{"formula": "Ag(NO3)2", "sg": "C2/c", "xc": "r²SCAN+rVV10", "electrons per atom (filled shells, Ag 4d)": 9.5, "band centre from the valence band top (filled shells, Ag 4d) [eV]": -2.86, "electrons per atom (filled shells, N 2p)": 1.8, "band centre from the valence band top (filled shells, N 2p) [eV]": -8.51, "electrons per atom (filled shells, O 2p)": 4.4, "band centre from the valence band top (filled shells, O 2p) [eV]": -4.02}
{"formula": "C7H6Cl2N2O", "sg": "P21/c", "xc": "r²SCAN+rVV10", "electrons per atom (filled shells, N 2p)": 3.7, "band centre from the valence band top (filled shells, N 2p) [eV]": -4.78, "electrons per atom (filled shells, Cl 3p)": 5.1, "band centre from the valence band top (filled shells, Cl 3p) [eV]": -2.88}
{"formula": "monoclinic Bi3AsS6", "sg": "#11", "xc": "r²SCAN+rVV10", "electrons per atom (filled shells, S 3p)": 4.6, "band centre from the valence band top (filled shells, S 3p) [eV]": -2.43}
{"formula": "C14H11FN2O3", "sg": "Cc", "xc": "r²SCAN+rVV10", "electrons per atom (filled shells, C 2p)": 2.6, "band centre from the valence band top (filled shells, C 2p) [eV]": -5.31, "electrons per atom (filled shells, H 1s)": 0.6, "band centre from the valence band top (filled shells, H 1s) [eV]": -5.95, "electrons per atom (filled shells, O 2p)": 4.4, "band centre from the valence band top (filled shells, O 2p) [eV]": -4.90}
{"formula": "Na2Li2ZnTeO6", "sg": "C2", "xc": "r2SCAN", "electrons per atom (filled shells, O 2p)": 5.2, "band centre from the valence band top (filled shells, O 2p) [eV]": -2.24}
{"formula": "H2S", "sg": "Pbcm", "xc": "r²SCAN+rVV10", "electrons per atom (filled shells, H 1s)": 0.6, "band centre from the valence band top (filled shells, H 1s) [eV]": -4.83, "electrons per atom (filled shells, S 3p)": 4.5, "band centre from the valence band top (filled shells, S 3p) [eV]": -2.39}
{"formula": "Y8CuSe7", "sg": "Fm-3m", "xc": "r2SCAN", "electrons per atom (filled shells, Y 4d)": 2.2, "electrons per atom (filled shells, Cu 3d)": 9.6, "band centre from the Fermi level (filled shells, Cu 3d) [eV]": -3.49, "electrons per atom (filled shells, Se 4p)": 4.6, "band centre from the Fermi level (filled shells, Se 4p) [eV]": -5.03}
{"formula": "Rb4Zn3F10", "sg": "I4/mmm", "xc": "r2SCAN", "electrons per atom (filled shells, Rb 4p)": 6.0, "band centre from the valence band top (filled shells, Rb 4p) [eV]": -7.81, "electrons per atom (filled shells, Zn 3d)": 10, "band centre from the valence band top (filled shells, Zn 3d) [eV]": -3.24, "electrons per atom (filled shells, F 2p)": 5.8, "band centre from the valence band top (filled shells, F 2p) [eV]": -2.27}
{"formula": "tetragonal ScZr2Ni9", "sg": "#123", "xc": "r2SCAN", "electrons per atom (filled shells, Sc 3d)": 2.1, "band centre from the Fermi level (filled shells, Sc 3d) [eV]": -2.45, "electrons per atom (filled shells, Zr 4d)": 3.3, "band centre from the Fermi level (filled shells, Zr 4d) [eV]": -3.03, "electrons per atom (filled shells, Ni 3d)": 8.9, "band centre from the Fermi level (filled shells, Ni 3d) [eV]": -1.81}
{"formula": "monoclinic EuY2Te4", "sg": "#10", "xc": "r²SCAN+rVV10", "electrons per atom (filled shells, Te 5p)": 4.6, "band centre from the Fermi level (filled shells, Te 5p) [eV]": -2.86}
{"formula": "CrMn2AlC", "sg": "P4/mmm", "xc": "r2SCAN", "electrons per atom (filled shells, Cr 3d)": 5.2, "band centre from the Fermi level (filled shells, Cr 3d) [eV]": -1.86, "electrons per atom (filled shells, Mn 3d)": 5.6, "band centre from the Fermi level (filled shells, Mn 3d) [eV]": -2.71, "electrons per atom (filled shells, Al 3p)": 2.5, "band centre from the Fermi level (filled shells, Al 3p) [eV]": -3.08}
{"formula": "monoclinic Tl2PrNdS4", "sg": "#10", "xc": "r²SCAN+rVV10", "electrons per atom (filled shells, Tl 6s)": 1.9, "band centre from the valence band top (filled shells, Tl 6s) [eV]": -4.45, "electrons per atom (filled shells, Tl 6p)": 0.9, "electrons per atom (filled shells, Pr 5d)": 1.8, "electrons per atom (filled shells, Nd 5d)": 1.8, "electrons per atom (filled shells, S 3p)": 4.7}
{"formula": "monoclinic RbCd2InCl6", "sg": "#15", "xc": "r²SCAN+rVV10", "electrons per atom (filled shells, Rb 4p)": 6.0, "band centre from the valence band top (filled shells, Rb 4p) [eV]": -9.77, "electrons per atom (filled shells, Cd 4d)": 10, "band centre from the valence band top (filled shells, Cd 4d) [eV]": -7.91, "electrons per atom (filled shells, In 5s)": 1.9, "band centre from the valence band top (filled shells, In 5s) [eV]": -1.94}
{"formula": "Ag2SnAsS4", "sg": "P1", "xc": "r2SCAN", "electrons per atom (filled shells, Ag 4d)": 9.8, "band centre from the Fermi level (filled shells, Ag 4d) [eV]": -3.52, "electrons per atom (filled shells, Sn 5s)": 1.6, "band centre from the Fermi level (filled shells, Sn 5s) [eV]": -6.17, "electrons per atom (filled shells, Sn 5p)": 1.8, "electrons per atom (filled shells, As 4s)": 1.8}
{"formula": "tetragonal Rb2MnSnO4", "sg": "#82", "xc": "r²SCAN+U", "electrons per atom (filled shells, Rb 4p)": 5.9, "band centre from the valence band top (filled shells, Rb 4p) [eV]": -10.79, "electrons per atom (filled shells, Mn 3d)": 5.2, "band centre from the valence band top (filled shells, Mn 3d) [eV]": -2.26, "electrons per atom (filled shells, Sn 5s)": 0.7, "band centre from the valence band top (filled shells, Sn 5s) [eV]": -6.85}
{"formula": "tetragonal LaRhPtGa2", "sg": "#129", "xc": "r2SCAN", "electrons per atom (filled shells, Pt 5d)": 8.9, "band centre from the Fermi level (filled shells, Pt 5d) [eV]": -3.63, "electrons per atom (filled shells, Ga 4s)": 1.2, "band centre from the Fermi level (filled shells, Ga 4s) [eV]": -6.80, "electrons per atom (filled shells, Ga 4p)": 2.0, "band centre from the Fermi level (filled shells, Ga 4p) [eV]": -3.10}
{"formula": "Ta5Ge3B", "sg": "P63/mcm", "xc": "r2SCAN", "electrons per atom (filled shells, B 2p)": 2.5, "band centre from the Fermi level (filled shells, B 2p) [eV]": -4.05}
{"formula": "triclinic C17H15ClCuN2O2", "sg": "#2", "xc": "r²SCAN+rVV10", "electrons per atom (filled shells, C 2p)": 2.6, "band centre from the valence band top (filled shells, C 2p) [eV]": -5.56, "electrons per atom (filled shells, O 2p)": 4.7, "band centre from the valence band top (filled shells, O 2p) [eV]": -4.56, "electrons per atom (filled shells, Cl 3p)": 5.7, "band centre from the valence band top (filled shells, Cl 3p) [eV]": -1.30}
{"formula": "monoclinic Mn2PtAu4", "sg": "#12", "xc": "r2SCAN", "electrons per atom (filled shells, Mn 3d)": 5.5, "band centre from the Fermi level (filled shells, Mn 3d) [eV]": -3.33, "electrons per atom (filled shells, Pt 5d)": 9.3, "band centre from the Fermi level (filled shells, Pt 5d) [eV]": -2.95, "electrons per atom (filled shells, Au 5d)": 9.7, "band centre from the Fermi level (filled shells, Au 5d) [eV]": -4.78}
{"formula": "rhombohedral BaCu2Sn", "sg": "#166", "xc": "r2SCAN", "electrons per atom (filled shells, Ba 5p)": 6.0, "band centre from the Fermi level (filled shells, Ba 5p) [eV]": -14.28, "electrons per atom (filled shells, Cu 3d)": 9.8, "band centre from the Fermi level (filled shells, Cu 3d) [eV]": -3.28, "electrons per atom (filled shells, Sn 5s)": 1.5, "band centre from the Fermi level (filled shells, Sn 5s) [eV]": -8.04}
{"formula": "AuZn5Ga2", "sg": "Cm", "xc": "r2SCAN", "electrons per atom (filled shells, Ga 4p)": 3.0, "band centre from the Fermi level (filled shells, Ga 4p) [eV]": -3.77}
{"formula": "cubic K4CaNp3O12", "sg": "#229", "xc": "r²SCAN+U", "electrons per atom (filled shells, K 3p)": 6.0, "band centre from the valence band top (filled shells, K 3p) [eV]": -11.73, "electrons per atom (filled shells, Np 6d)": 1.7, "band centre from the valence band top (filled shells, Np 6d) [eV]": -2.98, "electrons per atom (filled shells, Np 5f)": 3.6, "band centre from the valence band top (filled shells, Np 5f) [eV]": -1.25}
{"formula": "monoclinic TaNb2Te6", "sg": "#12", "xc": "r²SCAN+rVV10", "electrons per atom (filled shells, Ta 5d)": 4.2, "band centre from the Fermi level (filled shells, Ta 5d) [eV]": -2.42, "electrons per atom (filled shells, Nb 4d)": 4.3, "band centre from the Fermi level (filled shells, Nb 4d) [eV]": -2.46, "electrons per atom (filled shells, Te 5s)": 1.8, "band centre from the Fermi level (filled shells, Te 5s) [eV]": -11.41}
{"formula": "orthorhombic Sr2Pd6BiP", "sg": "#59", "xc": "r2SCAN", "electrons per atom (filled shells, Pd 4d)": 9.4, "band centre from the Fermi level (filled shells, Pd 4d) [eV]": -2.86, "electrons per atom (filled shells, Bi 6s)": 1.7, "band centre from the Fermi level (filled shells, Bi 6s) [eV]": -11.60, "electrons per atom (filled shells, Bi 6p)": 3.8, "band centre from the Fermi level (filled shells, Bi 6p) [eV]": -3.07}